Computed values

WAs [Pnma], +1% biaxial strain in the (001) plane
functional: CHGNet 0.3.0 (machine-learned potential)
ΔE vs. the undeformed cell: 1.312 meV/atom
average in-plane normal stress (+ tensile, − compressive): 1.233 GPa

TaAs [I41md], +1% axial strain in the [100] direction
functional: r2SCAN+D3(BJ)-ATM
atomic volume: 17 Å³ per atom

PtCo5Al6 [Cmmm]
functional: BEEF-vdW
total magnetic moment per atom: 0.2 μB/atom

B2Al5P7 [R3m]
functional: PBEsol
conduction-band effective mass: 0.38 m0

NaLiMgZrSe4 [P2/m], -1.5% axial strain in the [100] direction
functional: CHGNet 0.3.0 (machine-learned potential)
atomic volume: 23 Å³ per atom

TaW6Al [R-3m]
functional: PBEsol
remark: without LO-TO splitting
ω_max(Γ): 313 cm⁻¹

TiV3Mn8 [P-4m2]
functional: r²SCAN
atomic volume: 12 Å³ per atom

MoAu5 [P2/m], +1.6% biaxial strain in the (001) plane
functional: SevenNet-l3i5 (machine-learned potential)
ΔE vs. the undeformed cell: 1.013 meV/atom
average in-plane normal stress (+ tensile, − compressive): 0.494 GPa

MnTaSe3 [P21/m]
functional: PBEsol+DMFT
maximum PM-phase persistent d-shell moment: 3.797 Bohr magnetons
largest instantaneous d-electron local moment: 3.931 Bohr magnetons

CaMnF6 [P312]
functional: MACE-MPA-0 (machine-learned potential)
lowest optical phonon frequency at Γ (imaginary shown as negative): 84.31 cm⁻¹

AgCuAl [Imma], at the lattice parameters of PtCuAl
functional: PBEsol
calculated band gap Eg: 0.0 eV

LaIrBiO6 [P-31c]
functional: r²SCAN
total magnetic moment per atom: 0.1 μB/atom

K3BrI2 [Imm2]
functional: PBEsol
ΔEf: -1.6 eV per atom

C4H12Br4FeP [F-43m], +1% biaxial strain in the (001) plane
functional: LDA
highest spin moment of any atom: 3.571 Bohr magnetons

ScIrCoGe [F-43m], pressure: 5 GPa
functional: PBEsol+DMFT
maximum PM-phase persistent d-shell moment: 0.783 Bohr magnetons
largest instantaneous d-electron local moment: 1.517 Bohr magnetons
quasiparticle mass enhancement factor m*/mb: 2.449

SnTeS4 [P2/m], shear strain of +3% between the [100] and [010] directions
functional: GLLB-SC
calculated band gap Eg: 1.4 eV